Simulation summary

r2SCAN+rVV10//rev-vdW-DF2 predicts that the reaction CH3CH2I* → C2H5* + I* on Mo(110) precovered with 8.9 Cl per nm² (1.12 nm² cell) (remark: the same calculation in rev-vdW-DF2 missed its lab check on clean surfaces' barriers; the barrier may be too high, as the path starts above the reactants' lowest state; the saddle is mainly another motion than the bond's breaking; it binds differently on the clean surface) has an energy of the transition state less that on the clean surface, both relative to the gas of 2.21 eV.

RPBE//rev-vdW-DF2 predicts that the reaction N2H4* → NH2NH* + H* on Ir(111) precovered with 3.1 acac per nm² (1.61 nm² cell, acac: acetylacetonate) (remark: the layer has a lower arrangement that the search missed; the barrier may be too high, as the path starts above the reactants' lowest state; the search may have missed a lower arrangement of the layer; the clean surface's cell may differ in width) has an energy of the transition state less that on the clean surface, both relative to the gas of 1.11 eV.

rev-vdW-DF2 gives the reaction Ru(EtCp)2* + O* → Ru(cyclo[C(CH2CH3)CCHCHCH])(EtCp)* + OH* on Ru(10-15) precovered with 5.9 O per nm² (1.69 nm² cell) (remark: this method missed its lab check on clean surfaces' barriers; the search may have missed a lower arrangement of the layer; the clean surface's cell may differ in width) an energy of the transition state less that on the clean surface, both relative to the gas of 1.97 eV.

r2SCAN+rVV10//rev-vdW-DF2 predicts that HCOOH(ad) → HCOO(ad) + H(ad) on EtCp/Rh(111) (EtCp precoverage 1.9 × 10¹⁴ cm⁻²) (supercell area of 1.57 nm²) (remark: the same calculation in rev-vdW-DF2 missed its lab check on clean surfaces' barriers; the slab's lower magnetic state isn't used; the clean surface's cell may differ in width) has an energy of the transition state less that on the clean surface, both relative to the gas of -0.16 eV.

optB88-vdW//rev-vdW-DF2 gives the surface reaction SiH3Cl(ads) → SiH2Cl(ads) + H(ads) on Ni/Si-terminated NiSi(111) initially covered with CO at 8.6 per nm² (supercell area of 1.16 nm²) (remark: the same calculation in rev-vdW-DF2 missed its lab check on clean surfaces' barriers; the surface itself rearranges; the clean surface's value is doubtful; it binds differently on the clean surface) an energy of the transition state less that on the clean surface, both relative to the gas of 0.80 eV.

optB88-vdW//rev-vdW-DF2 gives the reaction CoCp(CO)2* → Co(CO)2* + (Cp)* on Si-terminated CoSi2(111) precovered with 8.1 H per nm² (supercell area of 1.49 nm²) (remark: the same calculation in rev-vdW-DF2 missed its lab check on clean surfaces' barriers; the layer has a lower arrangement that the search missed; DFT didn't follow the whole path; it binds differently on the clean surface; the clean surface's value is doubtful) an energy of the transition state less that on the clean surface, both relative to the gas of -0.30 eV.

rev-vdW-DF2 predicts that the reaction SiH2I2* → SiH2I* + I* on Si-terminated NbSi2(10-12) precovered with 5.2 I per nm² (1.53 nm² cell) (remark: this method missed its lab check on clean surfaces' barriers; a lower path, on which other bonds change too, may exist; it binds differently on the clean surface) has an energy of the transition state less that on the clean surface, both relative to the gas of 1.93 eV.